DFT results

According to PET-OMat-S (machine-learned potential), orthorhombic lead zirconate (#38) (-1% uniaxial strain along [010]) has an energy relative to the unstrained cell of 0.767 meV/atom and a uniaxial stress, positive in tension of -1.641 GPa.
At the PET-OMAD-S (machine-learned potential) level, tetragonal In2GaAs3 (indium gallium arsenide) (#119) (-1.5% biaxial strain in the (001) plane) shows an energy relative to the unstrained cell of 2.990 meV/atom and a mean in-plane stress, positive in tension of -1.226 GPa.
At the rigid-ion Morse (force field) level, Ruddlesden-Popper strontium orthostannate (#139) (-1.6% biaxial strain in the (110) plane) shows an energy relative to the unstrained cell of 5.391 meV/atom and a mean in-plane stress, positive in tension of -3.691 GPa.
At the DFT (PBE) level, cubic barium stannate (-1.5% uniaxial strain along [001], other dimensions held) shows an energy relative to the unstrained cell of 2.863 meV/atom and a uniaxial stress, positive in tension of -4.067 GPa.